DFT results

1. ordered La<sub>2</sub>FeAl<sub>0.5</sub>Ga<sub>0.5</sub>C in I4/mmm: MACE-MPA-0 (machine-learned potential) (remark: doubtful: the cell and its end members may not have kept one structure) energy of mixing from La2FeGaC and La2FeAlC in the P4/mmm structure 0.977 meV/atom